Relaxed structures from a DFT study of N on Ge's site at the perfect screw dislocation in Ge (Fd-3m)

They can include metastable forms and reference structures, such as a clean host or a free molecule. Learned potentials proposed many of the starting structures, and made any amorphous part.

The defect in the dipole's cell (Ge575N, charge -1), relaxed in r2SCAN:
576
Lattice="21.2816 -19.7002 2.0054 20.7081 19.7002 -2.014 0 0 16.0607" pbc="T T T"
Ge 30.178 10.234 -0.984
Ge 27.841 9.468 -0.753
Ge 13.864 6.912 -0.656
Ge 13.867 9.373 -0.725
Ge 16.184 10.218 -0.583
Ge 23.177 10.286 -0.554
Ge 16.181 12.682 -0.559
Ge 25.489 13.59 -0.6
Ge 18.554 6.142 -0.48
Ge 25.53 6.191 -0.534
Ge 20.87 6.984 -0.464
Ge 20.858 9.444 -0.516
Ge 23.168 12.748 -0.513
Ge 18.5 13.512 -0.478
Ge 25.553 3.734 -0.381
Ge 18.476 15.97 -0.352
Ge 23.241 2.892 -0.295
Ge 18.589 3.684 -0.331
Ge 20.783 16.823 -0.324
N 34.212 2.501 -0.21
Ge 20.717 19.278 -0.079
Ge 27.895 -0.372 0.04
Ge 16.449 0.38 -0.026
Ge 40.81 0.401 -0.022
Ge 14.191 -0.476 0.053
Ge 5.839 0.475 0.079
Ge 35.869 3.4 0.173
Ge 25.763 -3.658 0.418
Ge 14.115 -2.942 0.376
Ge 30.113 0.559 0.391
Ge 5.71 2.924 0.366
Ge 28.083 -2.804 0.57
Ge 8.044 3.677 0.625
Ge 11.836 -3.882 0.669
Ge 8.043 6.158 0.729
Ge 11.826 -6.303 0.751
Ge 30.462 -6.946 0.87
Ge 31.376 6.947 0.95
Ge 10.357 9.434 1.008
Ge 31.356 9.41 0.969
Ge 9.474 -7.001 1.092
Ge 10.357 6.964 1.089
Ge 32.774 -6.135 1.218
Ge 12.693 10.213 1.232
Ge 32.769 -3.648 1.317
Ge 29.008 6.269 1.255
Ge 26.68 10.286 1.303
Ge 7.067 -2.776 1.438
Ge 12.755 2.8 1.407
Ge 28.993 3.851 1.401
Ge 15.05 6.113 1.401
Ge 17.36 9.409 1.44
Ge 24.352 9.469 1.436
Ge 26.676 12.754 1.354
Ge 14.996 13.536 1.415
Ge 35.074 -2.83 1.52
Ge 17.37 6.948 1.499
Ge 24.359 7.009 1.48
Ge 19.679 10.246 1.488
Ge 19.669 12.704 1.523
Ge 21.984 13.547 1.518
Ge 4.752 -3.641 1.559
Ge 26.71 2.922 1.633
Ge 15.072 3.65 1.557
Ge 22.043 6.167 1.552
Ge 10.757 -0.57 1.673
Ge 19.765 2.858 1.714
Ge 22.072 3.707 1.696
Ge 21.952 16.004 1.652
Ge 34.962 -0.349 1.827
Ge 26.643 0.458 1.944
Ge 17.543 -0.455 2.043
Ge 24.384 -0.401 2.013
Ge 2.29 0.439 1.973
Ge 12.973 0.37 1.967
Ge 19.844 0.403 1.993
Ge 37.314 0.369 1.963
Ge 6.978 -0.339 2.109
Ge 20.021 -16.844 2.246
Ge 22.33 -15.987 2.282
Ge 22.234 -3.709 2.309
Ge 17.594 -2.913 2.282
Ge 37.099 2.804 2.253
Ge 22.311 -13.529 2.422
Ge 19.937 -7.029 2.438
Ge 15.287 -3.761 2.385
Ge 24.542 -2.849 2.355
Ge 4.535 3.742 2.379
Ge 15.219 -13.753 2.541
Ge 17.575 -12.862 2.464
Ge 24.627 -12.685 2.503
Ge 17.604 -10.371 2.521
Ge 24.628 -10.224 2.541
Ge 19.93 -9.5 2.478
Ge 15.298 -6.22 2.523
Ge 22.255 -6.172 2.45
Ge 32.407 3.657 2.479
Ge 26.953 -6.917 2.624
Ge 10.627 -2.896 2.615
Ge 12.977 -9.509 2.74
Ge 26.945 -9.376 2.684
Ge 12.987 -7.057 2.744
Ge 29.309 -3.64 2.706
Ge 29.29 -6.114 2.818
Ge 9.201 3.012 2.759
Ge 32.462 6.076 2.932
Ge 9.107 0.6 3.042
Ge 30.08 0.667 3.021
Ge 30.174 10.26 3.038
Ge 33.974 -7.029 3.223
Ge 8.301 -6.136 3.17
Ge 11.548 6.123 3.169
Ge 8.317 -3.66 3.282
Ge 11.554 3.65 3.315
Ge 27.843 7.022 3.317
Ge 13.86 9.412 3.294
Ge 27.841 9.481 3.296
Ge 31.617 -2.864 3.354
Ge 30.182 3.082 3.373
Ge 13.872 6.944 3.365
Ge 16.184 10.237 3.421
Ge 16.17 12.703 3.438
Ge 25.487 13.576 3.4
Ge 36.255 -3.689 3.535
Ge 18.547 6.133 3.532
Ge 25.522 6.201 3.489
Ge 20.864 6.975 3.546
Ge 20.855 9.435 3.494
Ge 23.174 10.276 3.457
Ge 23.167 12.736 3.497
Ge 18.495 13.52 3.535
Ge 3.548 -2.837 3.626
Ge 16.266 2.82 3.625
Ge 25.534 3.743 3.631
Ge 38.584 -2.906 3.672
Ge 23.233 2.892 3.733
Ge 18.578 3.673 3.681
Ge 18.468 15.978 3.661
Ge 20.776 16.828 3.691
Ge 38.542 -0.454 3.913
Ge 27.967 -0.33 3.908
Ge 3.382 -0.392 3.97
Ge 21.006 -0.424 4.032
Ge 16.311 0.372 3.995
Ge 23.289 0.436 4.007
Ge 40.836 0.403 3.964
Ge 33.938 0.46 3.984
Ge 20.7 19.283 3.962
Ge 13.992 -0.491 4.103
Ge 5.64 0.459 4.058
Ge 18.751 -16.041 4.246
Ge 23.511 -16.808 4.26
Ge 18.762 -3.74 4.305
Ge 21.068 -2.882 4.284
Ge 31.753 -0.545 4.307
Ge 18.803 -13.587 4.443
Ge 21.124 -12.735 4.435
Ge 18.78 -6.202 4.439
Ge 25.741 -3.642 4.432
Ge 14.113 -2.942 4.39
Ge 5.71 2.923 4.38
Ge 35.978 3.63 4.379
Ge 25.801 -13.501 4.513
Ge 21.124 -10.273 4.486
Ge 16.456 -9.516 4.544
Ge 23.445 -9.424 4.531
Ge 16.467 -7.05 4.515
Ge 23.445 -6.961 4.484
Ge 33.614 2.895 4.464
Ge 14.084 -12.842 4.622
Ge 25.765 -6.11 4.583
Ge 11.78 -3.694 4.645
Ge 28.054 -2.77 4.555
Ge 28.123 -12.683 4.692
Ge 14.146 -10.376 4.686
Ge 28.125 -10.225 4.708
Ge 7.989 3.862 4.68
Ge 11.78 -6.174 4.752
Ge 7.999 6.283 4.759
Ge 30.463 -6.976 4.893
Ge 30.453 -9.438 4.965
Ge 31.319 6.999 4.95
Ge 10.361 9.436 5.026
Ge 31.335 9.446 5.008
Ge 9.465 -6.974 5.12
Ge 10.353 6.974 5.099
Ge 32.816 -6.28 5.222
Ge 32.824 -3.858 5.294
Ge 29.015 6.169 5.297
Ge 12.69 10.223 5.279
Ge 26.657 10.318 5.32
Ge 7.08 -2.819 5.419
Ge 28.971 3.691 5.435
Ge 15.05 6.099 5.414
Ge 17.36 9.411 5.448
Ge 26.657 12.773 5.377
Ge 12.768 2.764 5.455
Ge 17.37 6.946 5.512
Ge 24.347 7.013 5.499
Ge 24.343 9.473 5.456
Ge 19.684 10.241 5.5
Ge 19.675 12.701 5.53
Ge 15.012 13.498 5.451
Ge 21.993 13.548 5.528
Ge 4.76 -3.663 5.558
Ge 35.099 -2.905 5.567
Ge 15.085 3.629 5.577
Ge 22.033 6.172 5.569
Ge 9.077 0.552 5.684
Ge 19.754 2.86 5.729
Ge 26.666 2.927 5.668
Ge 22.058 3.714 5.714
Ge 21.966 16.01 5.657
Ge 35.172 -0.44 5.87
Ge 26.817 0.477 5.927
Ge 17.537 -0.458 6.009
Ge 6.862 -0.389 5.971
Ge 24.505 -0.391 6.026
Ge 2.292 0.437 6.038
Ge 19.82 0.403 5.982
Ge 37.44 0.379 5.973
Ge 12.858 0.327 6.132
Ge 19.981 -16.845 6.221
Ge 22.306 -15.998 6.271
Ge 22.243 -3.692 6.329
Ge 17.587 -2.915 6.287
Ge 37.244 2.822 6.293
Ge 22.31 -13.539 6.43
Ge 15.283 -3.768 6.402
Ge 24.554 -2.838 6.384
Ge 4.526 3.74 6.381
Ge 17.633 -12.768 6.478
Ge 24.628 -12.695 6.515
Ge 17.638 -10.308 6.536
Ge 19.955 -9.462 6.496
Ge 19.953 -7.002 6.457
Ge 15.297 -6.228 6.528
Ge 22.269 -6.153 6.468
Ge 15.315 -13.61 6.573
Ge 24.623 -10.235 6.553
Ge 26.945 -6.949 6.63
Ge 9.203 2.877 6.625
Ge 12.968 -9.511 6.719
Ge 26.95 -9.416 6.691
Ge 12.977 -7.049 6.706
Ge 29.267 -3.654 6.684
Ge 32.488 3.642 6.69
Ge 29.268 -6.126 6.823
Ge 10.63 -3.023 6.779
Ge 31.721 -0.6 6.939
Ge 32.504 6.114 6.863
Ge 10.728 -0.612 7.062
Ge 30.16 10.272 7.066
Ge 8.279 -6.128 7.2
Ge 31.62 -3.01 7.223
Ge 11.527 6.114 7.178
Ge 33.972 -7.019 7.293
Ge 8.278 -3.659 7.334
Ge 11.512 3.64 7.299
Ge 27.821 7.044 7.294
Ge 13.868 9.372 7.305
Ge 27.828 9.491 7.287
Ge 30.186 2.902 7.423
Ge 13.865 6.912 7.374
Ge 16.188 10.212 7.441
Ge 25.489 13.59 7.434
Ge 25.514 6.201 7.503
Ge 20.858 9.443 7.516
Ge 23.178 10.285 7.48
Ge 16.188 12.672 7.461
Ge 23.167 12.748 7.52
Ge 18.506 13.505 7.546
Ge 36.278 -3.745 7.563
Ge 3.572 -2.842 7.629
Ge 18.555 6.146 7.551
Ge 20.873 6.983 7.571
Ge 38.586 -2.908 7.696
Ge 16.288 2.829 7.656
Ge 18.595 3.686 7.707
Ge 25.514 3.745 7.667
Ge 18.488 15.961 7.665
Ge 20.792 16.82 7.699
Ge 33.858 0.336 7.84
Ge 23.216 2.894 7.751
Ge 20.737 19.276 7.94
Ge 38.538 -0.455 7.964
Ge 3.53 -0.391 7.989
Ge 20.98 -0.421 8.025
Ge 16.452 0.381 8.006
Ge 23.279 0.436 7.979
Ge 40.819 0.404 8.004
Ge 14.194 -0.475 8.084
Ge 27.853 -0.379 8.052
Ge 5.847 0.47 8.106
Ge 23.494 -16.805 8.267
Ge 18.845 -16.024 8.287
Ge 18.755 -3.729 8.319
Ge 21.06 -2.877 8.298
Ge 30.07 0.567 8.324
Ge 21.141 -12.724 8.448
Ge 25.751 -3.66 8.449
Ge 14.118 -2.941 8.405
Ge 5.71 2.921 8.387
Ge 36.064 3.619 8.379
Ge 18.826 -13.568 8.453
Ge 25.803 -13.501 8.535
Ge 21.135 -10.265 8.5
Ge 23.453 -9.421 8.546
Ge 16.462 -7.038 8.534
Ge 23.448 -6.961 8.5
Ge 18.777 -6.19 8.454
Ge 33.747 2.764 8.527
Ge 14.132 -12.786 8.632
Ge 16.465 -9.498 8.563
Ge 25.768 -6.123 8.596
Ge 28.069 -2.81 8.597
Ge 14.138 -10.317 8.705
Ge 11.839 -3.88 8.7
Ge 8.043 3.675 8.65
Ge 28.117 -12.662 8.756
Ge 28.121 -10.208 8.752
Ge 11.826 -6.302 8.781
Ge 8.042 6.156 8.759
Ge 30.459 -6.963 8.901
Ge 30.458 -9.431 8.98
Ge 31.351 6.966 8.951
Ge 10.356 9.43 9.041
Ge 31.357 9.426 9.007
Ge 9.468 -6.975 9.139
Ge 10.356 6.96 9.12
Ge 32.774 -6.157 9.254
Ge 28.995 6.284 9.281
Ge 12.693 10.206 9.266
Ge 26.678 10.291 9.348
Ge 32.774 -3.678 9.353
Ge 12.754 2.8 9.438
Ge 28.997 3.867 9.384
Ge 15.049 6.113 9.433
Ge 26.673 12.759 9.394
Ge 7.069 -2.781 9.473
Ge 17.369 6.949 9.531
Ge 24.362 7.011 9.526
Ge 17.359 9.41 9.472
Ge 24.351 9.472 9.476
Ge 19.679 10.246 9.52
Ge 15.017 13.485 9.458
Ge 21.983 13.547 9.55
Ge 4.751 -3.641 9.591
Ge 35.115 -2.94 9.58
Ge 15.071 3.649 9.588
Ge 22.046 6.169 9.593
Ge 19.668 12.704 9.555
Ge 10.757 -0.57 9.706
Ge 26.718 2.928 9.662
Ge 21.951 16.005 9.683
Ge 35.003 -0.497 9.85
Ge 19.77 2.862 9.759
Ge 22.081 3.709 9.752
Ge 24.382 -0.393 10.045
Ge 2.306 0.44 9.996
Ge 12.973 0.37 9.998
Ge 19.846 0.406 10.03
Ge 37.321 0.369 9.974
Ge 26.64 0.464 9.971
Ge 17.544 -0.453 10.077
Ge 6.978 -0.342 10.141
Ge 20.036 -16.84 10.257
Ge 22.341 -15.984 10.299
Ge 22.238 -3.697 10.341
Ge 17.595 -2.911 10.314
Ge 37.275 2.82 10.316
Ge 22.316 -13.525 10.448
Ge 15.288 -3.759 10.416
Ge 24.544 -2.84 10.388
Ge 4.545 3.744 10.403
Ge 17.649 -12.771 10.491
Ge 24.63 -12.683 10.531
Ge 19.961 -9.463 10.509
Ge 19.953 -7.003 10.469
Ge 22.267 -6.155 10.482
Ge 15.328 -13.614 10.581
Ge 17.643 -10.309 10.551
Ge 24.63 -10.221 10.57
Ge 15.299 -6.217 10.554
Ge 10.626 -2.897 10.647
Ge 26.947 -9.374 10.714
Ge 26.956 -6.915 10.652
Ge 29.315 -3.64 10.731
Ge 32.556 3.626 10.685
Ge 12.983 -9.506 10.77
Ge 12.988 -7.055 10.775
Ge 29.294 -6.115 10.845
Ge 9.197 3.01 10.788
Ge 32.551 6.089 10.868
Ge 30.106 0.613 10.961
Ge 9.105 0.599 11.075
Ge 30.194 10.223 11.096
Ge 8.302 -6.136 11.222
Ge 11.546 6.121 11.201
Ge 33.979 -7.039 11.261
Ge 8.316 -3.659 11.326
Ge 30.218 3.014 11.301
Ge 11.549 3.648 11.345
Ge 13.86 9.408 11.328
Ge 27.851 9.47 11.334
Ge 31.628 -2.868 11.386
Ge 13.87 6.94 11.397
Ge 27.866 7.008 11.367
Ge 25.482 13.579 11.437
Ge 25.541 6.196 11.53
Ge 20.852 9.437 11.529
Ge 16.186 10.225 11.463
Ge 23.17 10.279 11.493
Ge 16.177 12.685 11.489
Ge 23.163 12.739 11.532
Ge 36.297 -3.762 11.579
Ge 18.545 6.135 11.565
Ge 20.862 6.978 11.582
Ge 18.496 13.518 11.569
Ge 38.607 -2.924 11.691
Ge 3.547 -2.837 11.658
Ge 16.262 2.82 11.658
Ge 18.573 3.674 11.716
Ge 25.601 3.738 11.693
Ge 18.472 15.976 11.697
Ge 20.778 16.827 11.726
Ge 23.278 2.896 11.782
Ge 38.579 -0.472 11.905
Ge 27.984 -0.328 11.918
Ge 3.382 -0.391 12.002
Ge 16.309 0.371 12.028
Ge 23.304 0.44 12.048
Ge 34.004 0.356 11.977
Ge 40.866 0.397 11.981
Ge 20.699 19.281 11.997
Ge 13.991 -0.493 12.134
Ge 21.016 -0.417 12.068
Ge 5.64 0.46 12.09
Ge 23.525 -16.806 12.279
Ge 18.873 -16.03 12.304
Ge 18.767 -3.732 12.338
Ge 21.073 -2.874 12.318
Ge 31.771 -0.535 12.321
Ge 14.112 -2.944 12.422
Ge 5.708 2.924 12.411
Ge 36.098 3.622 12.384
Ge 18.833 -13.57 12.473
Ge 25.803 -13.498 12.543
Ge 21.147 -12.72 12.468
Ge 21.139 -10.259 12.518
Ge 16.474 -7.036 12.548
Ge 23.455 -6.95 12.515
Ge 18.788 -6.191 12.471
Ge 25.752 -3.631 12.461
Ge 14.167 -12.802 12.649
Ge 16.476 -9.496 12.578
Ge 23.458 -9.413 12.563
Ge 25.776 -6.099 12.614
Ge 28.069 -2.76 12.58
Ge 33.797 2.765 12.555
Ge 28.124 -12.68 12.722
Ge 14.163 -10.345 12.724
Ge 28.127 -10.221 12.738
Ge 11.779 -3.696 12.677
Ge 7.988 3.863 12.711
Ge 11.781 -6.177 12.784
Ge 7.998 6.284 12.79
Ge 30.467 -6.97 12.923
Ge 30.455 -9.434 12.996
Ge 31.412 6.842 13.012
Ge 31.382 9.343 13.042
Ge 10.352 6.976 13.13
Ge 10.361 9.439 13.057
Ge 9.475 -6.997 13.165
Ge 32.819 -6.274 13.256
Ge 32.839 -3.85 13.329
Ge 29.069 6.125 13.325
Ge 12.689 10.224 13.311
Ge 15.047 6.097 13.446
Ge 26.662 10.31 13.353
Ge 26.659 12.767 13.407
Ge 7.074 -2.814 13.455
Ge 12.762 2.762 13.485
Ge 29.187 3.652 13.517
Ge 17.367 6.944 13.547
Ge 24.354 7.01 13.532
Ge 17.359 9.408 13.488
Ge 24.345 9.47 13.486
Ge 19.68 10.245 13.534
Ge 15.009 13.502 13.494
Ge 4.755 -3.66 13.594
Ge 35.133 -2.952 13.587
Ge 15.078 3.628 13.607
Ge 22.038 6.171 13.599
Ge 19.672 12.705 13.567
Ge 21.989 13.551 13.562
Ge 9.074 0.553 13.718
Ge 26.808 2.925 13.716
Ge 22.067 3.713 13.744
Ge 21.961 16.012 13.695
Ge 19.759 2.86 13.757
Ge 35.24 -0.502 13.871
Ge 17.538 -0.458 14.04
Ge 6.857 -0.385 14.007
Ge 37.491 0.347 13.956
Ge 19.821 0.403 14.014
Ge 26.867 0.474 13.967
Ge 24.538 -0.382 14.06
Ge 2.29 0.437 14.073
Ge 12.855 0.326 14.162
Ge 20.063 -16.849 14.267
Ge 22.361 -15.992 14.311
Ge 17.586 -2.915 14.319
Ge 37.323 2.781 14.29
Ge 15.282 -3.769 14.435
Ge 22.254 -3.685 14.36
Ge 24.568 -2.831 14.415
Ge 4.535 3.743 14.422
Ge 22.322 -13.532 14.466
Ge 17.656 -12.764 14.509
Ge 24.639 -12.683 14.549
Ge 19.965 -9.457 14.527
Ge 19.96 -6.996 14.489
Ge 22.276 -6.147 14.499
Ge 15.345 -13.616 14.611
Ge 17.648 -10.303 14.569
Ge 24.635 -10.221 14.586
Ge 15.298 -6.229 14.562
Ge 26.964 -9.395 14.722
Ge 12.976 -7.05 14.74
Ge 26.966 -6.922 14.661
Ge 29.314 -3.594 14.714
Ge 9.199 2.878 14.657
Ge 12.979 -9.512 14.754
Ge 10.628 -3.024 14.809
Ge 29.295 -6.082 14.852
Ge 32.825 3.397 14.89
Ge 31.806 -0.454 14.978
Ge 32.608 5.966 14.977
Ge 10.726 -0.613 15.093
Ge 8.281 -6.133 15.23
Ge 31.684 -2.904 15.247
Ge 11.526 6.115 15.208
Ge 33.97 -7.016 15.327
Ge 11.509 3.64 15.33
Ge 27.848 7.016 15.319
Ge 8.277 -3.662 15.364
Ge 36.273 -3.737 15.613
Ge 30.379 2.88 15.605
Ge 38.584 -2.908 15.731
Ge 3.567 -2.839 15.664
Ge 16.283 2.828 15.682
Ge 34.039 0.58 15.766
Ge 38.528 -0.456 15.997
Ge 3.521 -0.39 16.026
Ge 23.29 0.434 16.006
Ge 20.987 -0.422 16.053
Ge 23.507 -16.804 16.317
Ge 18.895 -16.032 16.31
Ge 18.757 -3.731 16.349
Ge 21.063 -2.878 16.327
Ge 18.825 -13.581 16.491
Ge 21.14 -12.726 16.484
Ge 21.135 -10.268 16.533
Ge 23.451 -6.961 16.53
Ge 18.778 -6.192 16.485
Ge 25.806 -13.497 16.569
Ge 16.469 -9.502 16.595
Ge 23.453 -9.42 16.578
Ge 16.465 -7.041 16.567
Ge 25.772 -6.119 16.627
Ge 14.152 -12.779 16.659
Ge 14.145 -10.314 16.74
Ge 28.119 -12.656 16.788
Ge 28.125 -10.2 16.784
Ge 30.46 -9.419 17.01
